Calculated properties

compound & space group & case & theory & result \\
\hline
Cs$_2$Al$_2$As$_2$S & C2/m & 8 GPa & B3LYP & calculated direct band gap 3.017 eV \\
MgB$_2$C$_2$ & I4/mcm & - & DFT-PBEsol & wavenumber of the lowest-lying optical phonon at the Brillouin zone centre (negative if imaginary) 87.78 cm-1; ⟨ε$_∞$⟩ 17.65; orientationally averaged refractive index in the long-wavelength limit 4.202 \\
corundum divanadium trioxide & R-3c & -1% (10-10) biaxial strain & DFT-PBEsol & magnetic moment per atom 0.43 Bohr magnetons per atom \\
GaInAsSb & P3m1 & -0.75% (11-20) biaxial strain & DFT-r2SCAN & wavenumber of the lowest-lying optical phonon at the Brillouin zone centre (negative if imaginary) 27.03 cm-1 \\